DFT results

At the DFT (r2SCAN) level, the F_i–Mg_Ga pair in GaN (charge 0, Cs symmetry, local vibrational mode: the 5th highest of 6, in a phonon gap) shows a fraction of the mode's kinetic energy localized on the defect's Mg atom of 0.38, a fractional contribution to the mode kinetic energy from a Ga neighbour 2.71 Å away from the Mg of the defect of 0.08, a normalised kinetic energy distribution (KED) weight of the Ga atom contributing more to the mode out of 2 nearby of 0.08, a modal KE fraction (nearby Ga, lower value of 2) of 0.08, a fractional contribution to the mode kinetic energy from a Ga neighbour 2.70 Å away from the Mg of the defect of 0.07 and a mode kinetic energy fraction on N at 1.99 Å from the defect's Mg of 0.06.